Computed values

r²SCAN+rVV10 run on bare α-quartz SiO2(0001), closed by siloxane bridges, reaction Ta(NMe2)5 → Ta(NMe2)4* + NMe2* (dissociative adsorption), 1.44 nm² cell (remark: another bond may react more easily; may be largely strain; charges from the smooth valence density) finished: Σq_Bader over the gas-derived atoms, products adsorbed = 0.06 e